We ran r2SCAN on tetragonal AlGa$_{5}$V$_{4}$ (P4/m, tetragonal) and found that its partial DOS of V 3d states at E$_{F}$ per eV and V atom is 0.93, its partial DOS of Ga 4s states at E$_{F}$ per eV and Ga atom is 0.015, its partial DOS of Ga 4p states at E$_{F}$ per eV and Ga atom is 0.12 and its partial DOS of Al 3p states at E$_{F}$ per eV and Al atom is 0.11. We ran r2SCAN on hexagonal CuGa$_{2}$PtTi$_{2}$ (P-6m2, hexagonal) and found that its partial DOS of Ti 3d states at E$_{F}$ per eV and Ti atom is 0.76, its partial DOS of Pt 5d states at E$_{F}$ per eV and Pt atom is 0.18, its partial DOS of Cu 3d states at E$_{F}$ per eV and Cu atom is 0.13, its partial DOS of Ga 4s states at E$_{F}$ per eV and Ga atom is 0.011 and its partial DOS of Ga 4p states at E$_{F}$ per eV and Ga atom is 0.23. When rhombohedral Au$_{2}$GeIn (R-3m, rhombohedral) is calculated with r2SCAN, the partial DOS of Au 5d states at E$_{F}$ per eV and Au atom is 0.096, the partial DOS of In 5s states at E$_{F}$ per eV and In atom is 0.14, the partial DOS of In 5p states at E$_{F}$ per eV and In atom is 0.37, the partial DOS of Ge 4s states at E$_{F}$ per eV and Ge atom is 0.052 and the partial DOS of Ge 4p states at E$_{F}$ per eV and Ge atom is 0.65. When orthorhombic AmEu$_{3}$Mn$_{2}$O$_{8}$ (Amm2, orthorhombic) is calculated with r2SCAN+U, the partial DOS of Eu 5d states at E$_{F}$ per eV and Eu atom is 0.042, the partial DOS of Eu 4f states at E$_{F}$ per eV and Eu atom is 3.08, the partial DOS of Mn 3d states at E$_{F}$ per eV and Mn atom is 0.16, the partial DOS of Am 6d states at E$_{F}$ per eV and Am atom is 0.045, the partial DOS of Am 5f states at E$_{F}$ per eV and Am atom is 1.02 and the partial DOS of O 2p states at E$_{F}$ per eV and O atom is 0.076. When Ba2PdPt2 (C2/c) is calculated with r2SCAN, the partial DOS of Ba 5d states at E$_{F}$ per eV and Ba atom is 0.21, the partial DOS of Pd 4d states at E$_{F}$ per eV and Pd atom is 0.19 and the partial DOS of Pt 5d states at E$_{F}$ per eV and Pt atom is 0.19. We ran r2SCAN on monoclinic Ag$_{7}$Al$_{3}$Ca$_{2}$ (P2/m, monoclinic) and found that its partial DOS of Ca 3d states at E$_{F}$ per eV and Ca atom is 0.44, its partial DOS of Ag 4d states at E$_{F}$ per eV and Ag atom is 0.055 and its partial DOS of Al 3p states at E$_{F}$ per eV and Al atom is 0.60. When tetragonal Al$_{8}$Ni$_{4}$Sr (I4/mmm, tetragonal) is calculated with r2SCAN, the partial DOS of Sr 4d states at E$_{F}$ per eV and Sr atom is 0.30, the partial DOS of Ni 3d states at E$_{F}$ per eV and Ni atom is 0.39 and the partial DOS of Al 3p states at E$_{F}$ per eV and Al atom is 0.18. We ran r2SCAN on Ca3NbO6 (P21/c) and found that its partial DOS of Ca 3d states at E$_{F}$ per eV and Ca atom is 0.032, its partial DOS of Nb 4d states at E$_{F}$ per eV and Nb atom is 0.015 and its partial DOS of O 2p states at E$_{F}$ per eV and O atom is 0.46. We ran r2SCAN on Ti5Rh6Sn (Immm) and found that its partial DOS of Ti 3d states at E$_{F}$ per eV and Ti atom is 0.75, its partial DOS of Rh 4d states at E$_{F}$ per eV and Rh atom is 0.26, its partial DOS of Sn 5s states at E$_{F}$ per eV and Sn atom is 0.047 and its partial DOS of Sn 5p states at E$_{F}$ per eV and Sn atom is 0.18. When tetragonal PdRh$_{2}$Si$_{2}$ (P4/mbm, tetragonal) is calculated with r2SCAN, the partial DOS of Rh 4d states at E$_{F}$ per eV and Rh atom is 0.42, the partial DOS of Pd 4d states at E$_{F}$ per eV and Pd atom is 0.32 and the partial DOS of Si 3p states at E$_{F}$ per eV and Si atom is 0.25. We ran r2SCAN on trigonal OTi$_{3}$ (P-31c, trigonal) and found that its partial DOS of Ti 3d states at E$_{F}$ per eV and Ti atom is 0.65 and its partial DOS of O 2p states at E$_{F}$ per eV and O atom is 0.019. When orthorhombic B$_{2}$Ir$_{2}$Sr (Fddd, orthorhombic) is calculated with r2SCAN, the partial DOS of Sr 4d states at E$_{F}$ per eV and Sr atom is 0.14, the partial DOS of Ir 5d states at E$_{F}$ per eV and Ir atom is 0.17 and the partial DOS of B 2p states at E$_{F}$ per eV and B atom is 0.12. We ran r2SCAN on monoclinic Cu$_{3}$HfSi$_{2}$ (C2/m, monoclinic) and found that its partial DOS of Hf 5d states at E$_{F}$ per eV and Hf atom is 0.57, its partial DOS of Cu 3d states at E$_{F}$ per eV and Cu atom is 0.074 and its partial DOS of Si 3p states at E$_{F}$ per eV and Si atom is 0.20. When Sr2Ag2Al (C2/m) is calculated with r2SCAN, the partial DOS of Sr 4d states at E$_{F}$ per eV and Sr atom is 0.65, the partial DOS of Ag 4d states at E$_{F}$ per eV and Ag atom is 0.044 and the partial DOS of Al 3p states at E$_{F}$ per eV and Al atom is 0.87. We ran r2SCAN on orthorhombic Ga$_{2}$ScZn (Cmcm, orthorhombic) and found that its partial DOS of Sc 3d states at E$_{F}$ per eV and Sc atom is 0.87, its partial DOS of Zn 3d states at E$_{F}$ per eV and Zn atom is 0.019, its partial DOS of Ga 4s states at E$_{F}$ per eV and Ga atom is 0.058 and its partial DOS of Ga 4p states at E$_{F}$ per eV and Ga atom is 0.26. When MoFe2B (Cmcm) is calculated with r2SCAN, the partial DOS of Mo 4d states at E$_{F}$ per eV and Mo atom is 0.63, the partial DOS of Fe 3d states at E$_{F}$ per eV and Fe atom is 0.56 and the partial DOS of B 2p states at E$_{F}$ per eV and B atom is 0.14. When orthorhombic Co$_{3}$Ni$_{3}$Ti$_{2}$ (Pmmm, orthorhombic) is calculated with r2SCAN, the partial DOS of Ti 3d states at E$_{F}$ per eV and Ti atom is 0.15, the partial DOS of Co 3d states at E$_{F}$ per eV and Co atom is 0.48 and the partial DOS of Ni 3d states at E$_{F}$ per eV and Ni atom is 0.16. When Pt2PdAl (P4/mbm) is calculated with r2SCAN, the partial DOS of Pt 5d states at E$_{F}$ per eV and Pt atom is 1.09, the partial DOS of Pd 4d states at E$_{F}$ per eV and Pd atom is 0.26 and the partial DOS of Al 3p states at E$_{F}$ per eV and Al atom is 0.11. We ran r2SCAN on cubic CrGaNb$_{6}$ (Pm-3, cubic) and found that its partial DOS of Nb 4d states at E$_{F}$ per eV and Nb atom is 0.65, its partial DOS of Cr 3d states at E$_{F}$ per eV and Cr atom is 0.45, its partial DOS of Ga 4s states at E$_{F}$ per eV and Ga atom is 0.022 and its partial DOS of Ga 4p states at E$_{F}$ per eV and Ga atom is 0.13. We ran r2SCAN on monoclinic CuGa$_{3}$Ti$_{3}$ (C2/m, monoclinic) and found that its partial DOS of Ti 3d states at E$_{F}$ per eV and Ti atom is 0.95, its partial DOS of Cu 3d states at E$_{F}$ per eV and Cu atom is 0.11, its partial DOS of Ga 4s states at E$_{F}$ per eV and Ga atom is 0.015 and its partial DOS of Ga 4p states at E$_{F}$ per eV and Ga atom is 0.16. When SrMg (Pm-3m) is calculated with r2SCAN, the partial DOS of Sr 4d states at E$_{F}$ per eV and Sr atom is 1.04. When Pd5Cu2Ga (Pbam) is calculated with r2SCAN, the partial DOS of Pd 4d states at E$_{F}$ per eV and Pd atom is 0.21, the partial DOS of Cu 3d states at E$_{F}$ per eV and Cu atom is 0.14, the partial DOS of Ga 4s states at E$_{F}$ per eV and Ga atom is 0.072 and the partial DOS of Ga 4p states at E$_{F}$ per eV and Ga atom is 0.22. When hexagonal B$_{2}$LaNi$_{8}$Sr (P6/mmm, hexagonal) is calculated with r2SCAN, the partial DOS of Sr 4d states at E$_{F}$ per eV and Sr atom is 0.12, the partial DOS of La 5d states at E$_{F}$ per eV and La atom is 0.19, the partial DOS of La 4f states at E$_{F}$ per eV and La atom is 0.035, the partial DOS of Ni 3d states at E$_{F}$ per eV and Ni atom is 0.30 and the partial DOS of B 2p states at E$_{F}$ per eV and B atom is 0.17. We ran r2SCAN on orthorhombic Co$_{2}$LaNP (Cmcm, orthorhombic) and found that its partial DOS of La 5d states at E$_{F}$ per eV and La atom is 0.15, its partial DOS of La 4f states at E$_{F}$ per eV and La atom is 0.096, its partial DOS of Co 3d states at E$_{F}$ per eV and Co atom is 1.03, its partial DOS of P 3p states at E$_{F}$ per eV and P atom is 0.20 and its partial DOS of N 2p states at E$_{F}$ per eV and N atom is 0.31.